Crystal, Space group, System, Theory, Remark, Result
distrontium stannate (Sr2SnO4), P42/ncm, "cadmium incorporated on the tin sublattice, 1 in every 4 substituted", PBEsol, doubtful, ΔE_sub 5.35 eV
(100) CdZnO2 surface, Pna21, 11.8-Å-thick slab, optPBE-vdW, doubtful: it includes the strain energy of another functional's geometry, surface energy 0.99 J m⁻²